Crystal  System  Functional  Remark  Lattice thermal conductivity at 300 K for a defect concentration of 1 × 10¹⁷ cm⁻³ [W/(m·K)]  Lattice thermal conductivity at 300 K for a defect concentration of 1 × 10¹⁸ cm⁻³ [W/(m·K)]  Lattice thermal conductivity κl (300 K, 1e19 defects/cm³) [W/(m·K)]  Phonon thermal conductivity at 300 K and a defect density of 1 × 10²⁰ cm⁻³ [W/(m·K)]
β-trisilicon tetranitride  point defect Pt(Si), orientational average, Pt in an off-center position, net defect charge -4, free-carrier scattering omitted  r2SCAN + T-matrix and Boltzmann transport  this method missed its lab check on dopants that give free carriers; the defect's scattering is probably a little low; this method makes the pure crystal's conductivity far too high  203  187  124  43.3